- Si2Sb2TeS5 [P1]: PBEsol+D3(BJ) (remark: doubtful: it includes the strain energy of another functional's geometry) energy of mixing from SiSbTe3 and SiSbS3 in the R-3 structure 6.507 meV/atom